First-principles data

Task: estimate the DFT-r2SCAN result for La2AgAl3Ge4 [P-4m2].
Answer: intraband plasma frequency 4.99 eV, rms electron group velocity at EF 8.24 ×10⁵ m/s, ρλ 17.3 ×10⁻¹⁶ Ω m², ħω_p,min 1.81 eV, ωp,max 5.97 eV and product of bulk resistivity and mean free path (ρ0λ) along the optimal axis 12.2 ×10⁻¹⁶ Ω m²

Q: What does DFT-r2SCAN give for PuRhH4 [Cmcm]?
A: The site-resolved magnetic moment (Pu) is 4.53 μ_B and the site-resolved magnetic moment (Rh) is 0.12 μ_B.

Q: What does DFT-r2SCAN give for PrNi [Cmcm]?
A: The ε2 at 3 eV excluding the intraband (Drude) term is 14 and the ε2 at 5 eV excluding the intraband (Drude) term is 6.1.

Task: estimate the r2SCAN+rVV10 result for Cs4Re6Se13 [C2/c].
Answer: m*h (6° off [101]) 1.0 m₀, hole eff. mass (23° from a) 2.3 m₀ and m*h,b 6.4 m₀

Q: What does DFT-r2SCAN give for CrCoAs [P-62m]?
A: The number of 4p electrons per arsenic atom in filled states is 3.9 and the band center ε_4p − EF of occupied As states is -5.16 eV.

Q: What does r2SCAN+rVV10 give for C9H10Cl2N2 [P-1]?
A: The number of 2p electrons per carbon atom in filled states is 2.8, the centroid of the occupied C 2p PDOS (E_VBM = 0) is -5.13 eV, the number of 1s electrons per hydrogen atom in filled states is 0.6, the centroid of the occupied H 1s PDOS (E_VBM = 0) is -6.29 eV, the number of 2p electrons per nitrogen atom in filled states is 3.7 and the centroid of the occupied N 2p PDOS (E_VBM = 0) is -7.28 eV.

Task: estimate the DFT-r2SCAN result for Ti12PdIn3 [P4/mmm].
Answer: dNN(Ti–Pd) 2.79 Å, dNN(Ti–Ti) 2.79 Å and dNN(Ti–In) 2.96 Å

Q: What does r2SCAN+rVV10 give for Rb3AsBr6 [P21/c]?
A: The theoretical smallest direct gap is 3.38 eV.

Task: estimate the DFT-r2SCAN result for PdZnAl [I4mm].
Answer: modulus of rigidity 43.7 GPa, Young's modulus E 119 GPa, Poisson's ratio ν 0.36, theoretical density 7.75 g/cm³, modulus of hydrostatic compression 141 GPa and universal elastic anisotropy index 4.8

Task: estimate the DFT-r2SCAN result for Li2W2O7 [P-1].
Answer: elastic tensor component C45 -2.0 GPa, elastic tensor component C46 -0.4 GPa and elastic tensor component C56 -13.6 GPa

Task: estimate the DFT-r2SCAN result for La8RuSn2 [C2/m].
Answer: EFG Vzz (Ru) 13.0 ×10²¹ V/m², (Vxx − Vyy)/Vzz at the Ru site 0.98, Ru quadrupolar coupling constant CQ (absolute value) 145 MHz, highest nuclear quadrupole resonance frequency of ruthenium 38.4 MHz, EFG Vzz (Sn) -5.38 ×10²¹ V/m² and (Vxx − Vyy)/Vzz at the Sn site 0.85

Task: estimate the r2SCAN+rVV10 result for BaHfSe2S [P4/mmm].
Answer: Hf quadrupolar coupling constant CQ (absolute value) 1176 MHz, highest nuclear quadrupole resonance frequency of hafnium 252 MHz, EFG Vzz (Se) 4.24 ×10²¹ V/m², (Vxx − Vyy)/Vzz at the Se site 0.88, EFG Vzz (S) 0.47 ×10²¹ V/m² and (Vxx − Vyy)/Vzz at the S site 0.00

Q: What does DFT-r2SCAN give for SrSeO4 [Cmcm]?
A: The conduction-band effective mass along c is 0.55 m₀, the effective mass of electrons along the crystallographic b axis is 0.59 m₀ and the effective electron mass in the a direction is 0.65 m₀.

Q: What does DFT-r2SCAN give for Sc2InAl2 [P4/mbm]?
A: The reflectivity (450 nm) is 54 %, the reflectivity (550 nm) is 51 %, the reflectivity (633 nm) is 53 % and the reflectivity (650 nm) is 53 %.

Q: What does r2SCAN+rVV10 give for C6H8Cl2CuN2 [C2/m]?
A: The effective mass of electrons along the crystallographic b axis is 10 m₀.

Q: What does DFT-r2SCAN give for ordered Hf0.5Zr1.5Ge [Fmm2]?
A: The C_abs/V of a small sphere in water (400–700 nm) is 14 μm²/μm³ and the C_abs/V of a small sphere in water (700–1350 nm) is 5.2 μm²/μm³.

Q: What does DFT-r2SCAN give for HfNbNi2Si4 [P4mm]?
A: The EFG Vzz (Hf) is -4.53 ×10²¹ V/m², the (Vxx − Vyy)/Vzz at the Hf site is 0.00, the Hf quadrupolar coupling constant CQ (absolute value) is 369 MHz, the highest nuclear quadrupole resonance frequency of hafnium is 79.0 MHz, the EFG Vzz (Nb) is -4.04 ×10²¹ V/m² and the (Vxx − Vyy)/Vzz at the Nb site is 0.00.

Task: estimate the DFT-r2SCAN result for LaYNi3 [Cmcm].
Answer: mean atoms-in-molecules (AIM) charge on La 1.40 e, mean atoms-in-molecules (AIM) charge on Y 1.51 e and mean atoms-in-molecules (AIM) charge on Ni -0.97 e

Task: estimate the r2SCAN+U+rVV10 result for KLi2TiCl6 [P-1].
Answer: distance to the convex hull 10 meV per atom and theoretical density 2.10 g/cm³

Task: estimate the DFT-r2SCAN result for LaNi2In2 [C2/m].
Answer: C_abs/V of a small sphere in water (400–700 nm) 17 μm²/μm³ and C_abs/V of a small sphere in water (700–1350 nm) 6.5 μm²/μm³

Q: What does DFT-r2SCAN give for AcTeCl [P4/nmm]?
A: The non-SOC r2SCAN band gap is 1.31 eV.

Q: What does DFT-r2SCAN give for SrLaSi3 [Cmcm]?
A: The reflectance trough wavelength is 480 nm and the reflectance at the dip is 35 %.

Q: What does DFT-r2SCAN give for Cu8Zn2Si [C2/m]?
A: The number of 3d electrons per copper atom in filled states is 9.8, the band center ε_3d − EF of occupied Cu states is -3.38 eV, the number of 3d electrons per zinc atom in filled states is 10, the band center ε_3d − EF of occupied Zn states is -7.78 eV, the number of 3p electrons per silicon atom in filled states is 3.5 and the band center ε_3p − EF of occupied Si states is -4.49 eV.

Task: estimate the DFT-r2SCAN result for BaSr2Zn4 [Immm].
Answer: Sr quadrupolar coupling constant CQ (absolute value) 11.9 MHz and highest nuclear quadrupole resonance frequency of strontium 1.99 MHz